Simulation summary

Task: estimate the DFT-PBEsol result for YMnCuSb2 [I-4m2] (remark: not the ground state).
Answer: magnetic moment 0.67 μB/atom

Q: What does PBEsol+SOC give for CrVMoN₃ [P3m1] (remark: doubtful)?
A: The magnetic moment is 0.20 μB/atom.